DFT results

Compound	Space group	Case	experiment	Method	Remark	Result
potassium antimonide (K3Sb)	P6_3/mmc	+2% (0001) biaxial strain, out-of-plane dimension fixed	unstrained K3Sb (α, P63/mmc): band gap 1.1 eV	HSE06@PBE	-	calculated direct band gap 0.904 eV
cubic CaRuO3	Pm-3m	at 2.5 GPa	-	DFT-PBEsol	-	cell parameter a 3.847 Å; crystallographic density D_x 5.518 g cm⁻³; mean NN distance 2.083 Å; avg. NN distance at the Ru site (6 neighbors) 1.923 Å
YHg	Pm-3m	-	-	DFT-PBEsol	-	bulk elastic modulus 74 GPa
VWZr2O8	Cmmm	-	-	DFT-PBEsol	without LO-TO splitting	top zone-centre optical mode 774 cm⁻¹
Ni5Fe	P-3m1	+2.4% uniaxial strain parallel to [0001]	-	vdW-DF-C09	-	mean density of states in a window of roughly ±0.2 eV centred on E_F 1.404 states/eV per atom; degree of spin polarisation around E_F -73.53 %; highest spin moment of any atom 2.492 μ_B
GeSi3	R3m	-	-	GW (G0W0@PBE)	-	calculated band gap 1.01 eV
BaPbZrHfO6	Pmm2	-	-	DFT-PBEsol	-	electron effective mass m* 0.57 m₀
Hf2ZrBa3O9	P4/mmm	-	-	DFT (LDA)	-	crystallographic density D_x 7.899 g cm⁻³; mean NN distance 2.231 Å; cell parameter a 4.128 Å; c 12.39 Å; avg. NN distance at the Ba site (12 neighbors) 2.919 Å
SnZrGe4Si2O16	Cm	-2.4% uniaxial strain parallel to [001]	-	SevenNet-0 (machine-learned potential)	-	energy difference ΔE with respect to the unstrained lattice 4.934 meV atom⁻¹; uniaxial stress (+ tensile, − compressive) -6.499 GPa
rutile titanium dioxide	-	+2.4% (001) biaxial strain, out-of-plane dimension fixed	unstrained TiO2 (rutile, P42/mnm): electronic permittivity 7.3 (square of refractive index), refractive index 2.616 (at 589 nm, lower of two principal indices)	DFT-PBEsol	-	lowest q = 0 optical phonon frequency ν_opt (minus sign if imaginary) -129.3 cm⁻¹; average high-frequency dielectric constant 7.896; mean long-wavelength refractive index 2.810
Mn19Fe4C6	Imm2	-	-	DFT-PBE	-	volume per atom 9.7 Å3/atom
HgZn2CdSe2Te2	Cmm2	sheared by +6.75% between the [010] and [100] axes	-	MACE-MPA-0 (machine-learned potential)	-	energy difference ΔE with respect to the unstrained lattice 4.071 meV atom⁻¹; shear stress τ 0.644 GPa
rock salt sodium fluoride	-	under an applied pressure of 2 GPa	NaF (rock salt, Fm-3m) at ambient pressure: a = 4.64 Å, density 2.804 g/cm³ (X-ray density)	DFT (r2SCAN)	-	cell parameter a 4.529 Å; crystallographic density D_x 3.003 g cm⁻³; mean NN distance 2.264 Å; min. Na–1NN distance 2.264 Å; longest center-to-vertex distance in the Na coordination polyhedron 2.264 Å; volumetric strain -3.463 %
ZrCd3	I4/mmm	-	-	PET-OMAD-S (machine-learned potential)	-	lowest q = 0 optical phonon frequency ν_opt (minus sign if imaginary) 70.14 cm⁻¹
cubic BTO	Pm-3m	-0.8% uniaxial strain parallel to [110]	unstrained BaTiO3 (cubic, Pm-3m): density 6.02 g/cm³	DFT-PBE	-	crystallographic density D_x 5.954 g cm⁻³; mean NN distance 2.173 Å; min. O–1NN distance 2.007 Å; longest center-to-vertex distance in the O coordination polyhedron 2.019 Å; mean strain normal to the load axis 0.195 %
Al3NP2	P3m1	-	-	PET-OMat-S (machine-learned potential)	-	C44 43.00 GPa; Poisson's ratio (Hill) 0.294; empirically predicted hardness H_V 6.854 GPa; polycrystalline P-wave velocity 7.849 km s⁻¹; transverse wave speed c_T in a polycrystalline solid 4.238 km s⁻¹; Debye temperature from elastic constants 545.8 K